First-principles data

the reaction TiCl4* + SiI3* → TiCl3* + SiClI3* on Si-terminated C54-TiSi2(111) / rev-vdW-DF2 (remark: further bonds break past the saddle) / length of the breaking Ti-Cl bond in the transition state: 2.66 angstrom / Cl-Si bond length in the transition state (forming bond): 2.48 angstrom / rigid-slab imaginary frequency at the first-order saddle point, given as a positive number: 37 1/cm / Bader charge on the adsorbate in the transition state (net): -0.93 e / ΔZPE‡ (forward): -0.01 eV
reaction TiCpCl2* → TiCpCl* + Cl* on Al-terminated γ-TiAl(110) / rev-vdW-DF2 / length of the breaking Ti-Cl bond in the transition state: 3.20 angstrom / rigid-slab imaginary frequency at the first-order saddle point, given as a positive number: 87 1/cm / Bader charge on the adsorbate in the transition state (net): -0.95 e / ΔZPE‡ (forward): -0.02 eV